Simulation summary

Calculations on an ultrathin sheet of S1 Se1 Ti1 with DFT (LDA) yield an electronic density of states near the Fermi level (within about 0.4 eV) of 0.265 states/eV per atom.
Calculations on Sn3SiC4 (space group P-43m) with DFT (PBEsol) yield a direction-averaged optical dielectric constant of 9.267, a n_avg (long-wavelength limit, mean over directions) of 3.044 and a linear birefringence (e-ray index minus o-ray index) of 0.000.
Calculations on Ca1 Li4 O14 Pb1 Ta4 (space group Cmmm, #65) with MACE-MPA-0 (machine-learned potential) (remark: doubtful: the cell and its end members may not have kept one structure) yield a mixing energy relative to Li₂PbTa₂O₇ and Li₂CaTa₂O₇ in the I4/mmm structure of -0.600 meV per atom.
With DFT (PBEsol), we obtain for the (001) surface of CoWP (space group Pnma) (6.7 Å film) a workfunction of 4.34 eV.
With DFT (r2SCAN), we obtain for Cs1 K1 S1(110) surface (space group F4̄3m, #216) (13.7 Å film) a calculated minimum direct energy gap of 2.302 eV.
Calculations on beta-Si₃N₄(0001) surface (5.8 Å film) with HSE06@PBE yield an EA of 3.35 eV. In experiments on Si3N4 (amorphous), the electron affinity is 2.1 eV.
Calculations on Cs1 O2 Sb1(001) surface (space group C2/c, #15) (7.1 Å film) with DFT (LDA) yield an E_vac − E_VBM of 4.64 eV.
Calculations on B4 Cr3 (space group Immm, #71) with DFT (PBE) yield an electronic density of states near the Fermi level (within about 0.2 eV) of 0.638 states/eV per atom.
With HSE06@PBE, we obtain for Ag1 Cl6 Cs1 Rb1 Sb1 (space group F4̄3m, #216) a calculated E_gap of 2.16 eV.
With DFT (PBE), we obtain for a neutral gallium-on-aluminum antisite defect (Ga_Al) (next to 12 Al) in ordered Ga₀.₁₂₅Al₀.₈₇₅ (space group Cmmm, #65) (32-atom cell) an electronic density of states near the Fermi level (within about 0.4 eV) of 0.383 states/eV per atom.
With rSCAN, we obtain for Al1 O4 Ta1(110) surface (space group I4₁md, #109) (9.2 Å film) an E_vac − E_VBM of 8.41 eV.
With DFT (PBE), we obtain for Hg2 S3 Se1 Zn2 (space group Pmm2, #25) a lattice parameter a of 4.077 angstrom, a length of lattice vector b of 8.104 angstrom and a unit cell dimension c of 5.862 angstrom.
Calculations on Hf4 N6 Ti1 Zr1 (space group Cm, #8) with SevenNet-l3i5 (machine-learned potential) yield an enthalpy of formation of -1.77 eV/atom.
With DFT (PBEsol), we obtain for a neutral Zn-on-Ga antisite in MgZnGa4O8 (space group F-43m) (28-atom cell) a total spin magnetic moment of the cell of 0.998 μ_B and a maximum site-projected spin moment of 0.133 μ_B.
Calculations on a selenium-for-sulfur substitution (Se_S) (4-fold site) in Cs2 S3 (space group Cc, #9) (1 in 18) with PBE+D3 yield a calculated maximum bandgap in the neighbourhood of the Fermi energy of 1.342 eV and a calculated energy gap between occupied and unoccupied states of 1.342 eV.
With DFT (r2SCAN), we obtain for an indium-for-cadmium substitution (In_Cd) in orthorhombic Cd₂SnO₄ (1 in 8) a calculated maximum bandgap in the neighbourhood of the Fermi energy of 0.651 eV and a calculated energy gap between occupied and unoccupied states of 0.000 eV.